{"formula": "pentatitanium trisilicide", "sg": "P63/mcm", "case": "additional atom of molybdenum, having taken the site of one Si, which it pushed off", "xc": "r2SCAN meta-GGA", "local magnetic moment on Mo [μB]": 0, "V_rel [Å³]": 17.2, "shortest molybdenum-titanium distance [Å]": 2.58, "shortest molybdenum-silicon distance [Å]": 2.79}